r2SCAN+rVV10 gives cubic TlRbTe (P2₁3) a shear modulus of 4 GPa and a Young's modulus E of 12 GPa.
r2SCAN meta-GGA gives orthorhombic Ni₃Cs₂Sb₄ (Cmcm) a mass density of 5.64 g cm⁻³, an energy relative to competing phases of 148 meV atom⁻¹, an E_coh of 3.07 eV per atom and a density of states at the Fermi energy of 0.42 per eV per atom.
r2SCAN meta-GGA predicts that orthorhombic MnWP (Pnma) has a highest magnetic moment on any atom of 3.60 Bohr magnetons, a magnetization of 0.00 T, an absolute DOS spin polarization at E_F of 0.0 % and a min(E_non-FM) − E_FM of -57 meV per magnetic atom.
r2SCAN meta-GGA predicts that UGaGe (Cc) has a formation energy from the elements of -0.4 eV per atom.
r2SCAN meta-GGA gives tetragonal silver monoiodide (AgI) (P4₂/mmc) a theoretical minimum direct energy gap of 1.15 eV. Measurements on AgI (wurtzite, P63mc) find a band gap of 2.8 eV (300 K).
r2SCAN meta-GGA gives EuPO3 (P21/c) a formation energy from the elements of -2.8 eV per atom.
r2SCAN+U predicts that triclinic Ni₂BeF₉ (P1) has a theoretical minimum direct energy gap of 0.89 eV.
DFT (PBE) predicts that rhombohedral MnCaLi₂F₆ (R3) has a formation energy from the elements of -3.0 eV per atom.
DFT (PBE) gives orthorhombic USbO₅ (Pmma) a magnetic moment of 0.0 Bohr magnetons per atom.
r2SCAN meta-GGA gives hexagonal AuCaSb (P6₃mc) a mass density of 7.90 g cm⁻³, an E_coh of 3.61 eV per atom and a density of states at the Fermi energy of 0.02 per eV per atom.
r2SCAN+U predicts that monoclinic Ni₃LiO₄ (C2/m) has a theoretical band gap of 0.2 eV.
r2SCAN meta-GGA gives orthorhombic CoSiSb (Pmn2₁) (remark: the magnetic order is undecided) a highest magnetic moment on any atom of 0.47 Bohr magnetons, a magnetization of 0.08 T, an absolute DOS spin polarization at E_F of 1 % and a min(E_non-FM) − E_FM of 0.0 meV per magnetic atom.
DFT (PBE) predicts that HfSnS3 (Pnma) has a formation energy from the elements of -1.1 eV per atom.
r2SCAN+rVV10 gives CuFe2VS4 (Fmm2) a magnetic moment of 0.0 Bohr magnetons per atom.
r2SCANh predicts that CoF3 (C2/c) has a highest magnetic moment on any atom of 3.12 Bohr magnetons, a magnetization of 0.00 T and a min(E_non-FM) − E_FM of -130 meV per magnetic atom. Experiment gives CoF3 (rhombohedral VF3 type, R-3c) an ordered moment of 4.4 μB (for Co, neutron diffraction).
r2SCAN+U predicts that trigonal Nb₆Mn₃O₁₁ (P-3m1) has a mass density of 6.08 g cm⁻³ and an energy relative to competing phases of -48 meV atom⁻¹.
r2SCAN+U predicts that monoclinic Fe₄Li₅O₉ (C2/m) has a formation energy from the elements of -1.8 eV per atom.
r2SCAN+rVV10 gives trigonal LuAgTe₂ (P-3m1) a magnetic moment of 0.0 Bohr magnetons per atom.
HSE06 hybrid DFT predicts that rhombohedral CrMnK₃O₈ (R3m) has a theoretical band gap of 2.0 eV.
r2SCAN meta-GGA gives hexagonal ZrScS₂ (P6₃/mmc) (ISPIN = 1) a bulk elastic modulus of 125 GPa.
r2SCAN meta-GGA predicts that orthorhombic sodium phosphanide (NaPH₂) (Cmcm) has a V/N of 18 Å3/atom.
r2SCAN meta-GGA gives tetragonal lutetium oxide fluoride (LuOF) (P4/nmm) a theoretical minimum direct energy gap of 5.21 eV.
DD-RSH-CAM gives cubic potassium monosilicide (KSi) (I-43m) a theoretical DD-RSH-CAM minimum direct gap minus fundamental gap of 0.00 eV.
r2SCAN+rVV10 gives AuCl (Ibam) a V/N of 24 Å3/atom.
r2SCAN+rVV10 predicts that LiAgS (F-43m) has a formation energy from the elements of -0.8 eV per atom.
r2SCAN+rVV10 predicts that tetragonal SrRbAs (P4/nmm) has a bulk elastic modulus of 20 GPa.
r2SCAN+rVV10 with independent particles and HSE06's gap gives chalcopyrite cadmium silicon diarsenide (gap: HSE06, wavelength: 589, thickness: 500) an ε_∞ (IPA) of 10.66. Measurements on it find an electronic permittivity of 11.6 (in the basal plane).
HSE06 hybrid DFT predicts that hexagonal VScN₂ (P6₃/mmc) has a theoretical band gap of 0.6 eV.
r2SCAN+U gives cubic NiBeY₂O₆ (Fm-3m) a formation energy from the elements of -2.6 eV per atom.
r2SCAN+U+rVV10 gives tetragonal MnZnI₄ (P-42c) a theoretical minimum direct energy gap of 2.76 eV.
HSEsol gives Rb2ZrSe3 (C2/c) a theoretical minimum direct energy gap of 2.07 eV, a mass density of 4.08 g cm⁻³ and an energy relative to competing phases of -50 meV atom⁻¹.
r2SCAN meta-GGA predicts that cubic CdLi₂Ge (Fm-3m) has a shear modulus of 15 GPa and a Young's modulus E of 41 GPa.